| Crystal | System | Method | Remark | Computed mean energy of the lowest P p level in the gap (above the valence band edge) [eV] | Computed bottom of the lowest P p level in the gap (above the valence band edge) [eV] | Computed top of the lowest P p level in the gap (above the valence band edge) [eV] | Filling of the lowest P p level in the gap [%] | Share on P of the lowest P p level in the gap [%] |
|---|---|---|---|---|---|---|---|---|
| bulk AlN (P63mc) in which phosphorus occupies 2.78% of the nitrogen positions (impurity density 1.3×10²¹ cm⁻³) | regularly spaced neutral dopants, constrained to the pristine r2SCAN cell, no SO coupling | HSE06 on r2SCAN geometries | not checked against measurements; the valence band edge is ill-defined | 0.27 | 0.27 | 0.27 | 100 | 40 |